First-principles data

* AlBNAs in #1, neutral N vacancy ($\mathrm{V_{N}}$), 36-site supercell: DFT (PBEsol) DOS within ~0.4 eV of E$_F$ 0.159 states/eV per atom
* Ru$_3$Pt in #44, neutral Ru on the Pt site ($\mathrm{Ru_{Pt}}$), 36-site supercell: rev-vdW-DF2 DOS within ~0.4 eV of E$_F$ 1.079 states/eV per atom
* TiNbRu$_4$Al$_2$ in #166, neutral C interstitial ($\mathrm{C_{i}}$), 32-site supercell: DFT (PBE) (remark: doubtful) DOS within ~0.4 eV of E$_F$ 0.254 states/eV per atom
* PtHg2GaPb2 in R-3m, Ag substituting for Pt, 1 in 4: r2SCAN+rVV10 DOS within ~0.4 eV of E$_F$ 0.357 states/eV per atom
* hcp Al in P63/mmc, neutral Al vacancy, 48-atom cell: DFT (r2SCAN) (remark: doubtful) DOS within ~0.4 eV of E$_F$ 0.397 states/eV per atom
* Ti$_2$NP in #166: DFT (PBEsol) (remark: doubtful: the average over energy may be far from the value at the Fermi level itself, and can even change the other way) DOS within ~0.4 eV of E$_F$ 0.448 states/eV per atom
* LiMg$_3$Ag$_4$ in #229: DFT (PBE) DOS within ~0.4 eV of E$_F$ 0.325 states/eV per atom, maximum zone-centre vibrational frequency of the computational cell 290.2 cm^-1
* Ta2NbN3 in Pmc21, neutral H interstitial, 24-atom cell: BLYP DOS within ~0.4 eV of E$_F$ 0.177 states/eV per atom
* Si$_6$GeC$_5$ in #5: GFN1-xTB (tight binding) (remark: doubtful: it relaxed to a cell whose proportions differ from the given one's by over 8%) DOS within ~0.4 eV of E$_F$ 0.225 states/eV per atom, energy relative to the composition-weighted average of SiGe and SiC in their Imm2 forms 1.186 meV atom⁻¹
* SrSi$_2$ in #164, Sb-on-Si substitution ($\mathrm{Sb_{Si}}$), 1 out of 18: DFT (PBEsol) DOS within ~0.4 eV of E$_F$ 0.263 states/eV per atom
* Ir: DFT (PBEsol) DOS within ~0.4 eV of E$_F$ 0.899 states/eV per atom
* Zr$_6$CN$_5$ in #164, S-on-N substitution ($\mathrm{S_{N}}$) (site 2 of 3), 5% S doping: DFT (r2SCAN) DOS within ~0.4 eV of E$_F$ 0.302 states/eV per atom
* WMoSi4 in C2/m, neutral Mo-on-W antisite, 36-atom cell: rev-vdW-DF2 DOS within ~0.4 eV of E$_F$ 0.119 states/eV per atom
* HfTaAlC in P-3m1, In substituting for Al, 1 in 8: DFT (PBEsol) DOS within ~0.4 eV of E$_F$ 0.327 states/eV per atom
* α-Sn in #227, substitutional As ($\mathrm{As_{Sn}}$), 1 out of 32: DFT (PBE) DOS within ~0.4 eV of E$_F$ 0.142 states/eV per atom
* FePtNi$_6$ in #225, Cu-on-Fe substitution ($\mathrm{Cu_{Fe}}$), 1 out of 4: DFT (PBEsol) DOS within ~0.4 eV of E$_F$ 1.155 states/eV per atom, spin polarization near the Fermi level -54.45 %, total magnetic moment per cell 25.3 Bohr magnetons, highest spin moment of any atom 2.957 Bohr magnetons
* WVN$_2$ in #194, neutral B interstitial ($\mathrm{B_{i}}$), 32-site supercell: DFT (PBE) DOS within ~0.4 eV of E$_F$ 0.320 states/eV per atom
* ZrAl3-type Pd3Tl in I4/mmm, neutral Pd vacancy (site 1 of 3), 32-atom cell: DFT (r2SCAN) DOS within ~0.4 eV of E$_F$ 0.383 states/eV per atom
* ordered Sn$_{0.375}$Si$_{0.125}$Ge$_{0.5}$ in #156, neutral Ge vacancy ($\mathrm{V_{Ge}}$) (site 2 of 4), 32-site supercell: DFT (PBE) DOS within ~0.4 eV of E$_F$ 0.234 states/eV per atom
* TaWS$_2$Se$_2$ in #156, Br-on-Se substitution ($\mathrm{Br_{Se}}$) (next to 3 W), 1 out of 8: DFT-LDA (remark: doubtful: the average over energy may be far from the value at the Fermi level itself, and can even change the other way) DOS within ~0.4 eV of E$_F$ 0.374 states/eV per atom
* LiHg$_3$ in #194, In-on-Li substitution ($\mathrm{In_{Li}}$), doped at 1 in 6, biaxially strained by +1.2% in the (0001) plane: DFT (PBEsol) DOS within ~0.4 eV of E$_F$ 0.299 states/eV per atom
* LaPd$_2$Si$_2$ in #139, Al-on-Si substitution ($\mathrm{Al_{Si}}$), doped with 25% aluminum and biaxially strained by +1.5% in the (001) plane: DFT-LDA DOS within ~0.4 eV of E$_F$ 0.578 states/eV per atom
* WMoAgAl$_5$ in #123, Mg-on-Ag substitution ($\mathrm{Mg_{Ag}}$), 1 out of 4: DFT (r2SCAN) (remark: doubtful: the average over energy may be far from the value at the Fermi level itself, and can even change the other way) DOS within ~0.4 eV of E$_F$ 0.195 states/eV per atom
* Ta$_3$Ti in #225: DFT (r2SCAN) DOS within ~0.4 eV of E$_F$ 1.514 states/eV per atom
* HfC in #139, -0.8% biaxial strain in the (001) plane: DFT (PBE) DOS within ~0.4 eV of E$_F$ 0.139 states/eV per atom
* RuCoAl2 in Fm-3m: DFT (PBEsol) (remark: doubtful) DOS within ~0.4 eV of E$_F$ 0.507 states/eV per atom
* Ga$_2$NP in #160, neutral Ga vacancy ($\mathrm{V_{Ga}}$) (next to 3 N and 1 P), 28-site supercell: DFT (PBEsol) DOS within ~0.4 eV of E$_F$ 0.226 states/eV per atom
* CrB-type NbB, Se-on-B substitution ($\mathrm{Se_{B}}$), 1 out of 14: r2SCAN+SOC DOS within ~0.4 eV of E$_F$ 0.297 states/eV per atom
* Pd, substitutional Au ($\mathrm{Au_{Pd}}$), 1 out of 27: rev-vdW-DF2 (remark: doubtful) DOS within ~0.4 eV of E$_F$ 1.506 states/eV per atom
* Ba3P in P-31m: r2SCAN+SOC DOS within ~0.4 eV of E$_F$ 1.091 states/eV per atom
* NbWV$_2$O$_8$ in #35, neutral vanadium vacancy ($\mathrm{Vac_{V}}$) (site 1 of 2), 24-site supercell: DFT (PBE) DOS within ~0.4 eV of E$_F$ 0.356 states/eV per atom, spin polarization near the Fermi level 73.28 %, total magnetic moment per cell 4.989 Bohr magnetons, highest spin moment of any atom 1.469 Bohr magnetons
* ordered CuSe$_{0.25}$Te$_{0.75}$ in #187: DFT (PBEsol) DOS within ~0.4 eV of E$_F$ 0.494 states/eV per atom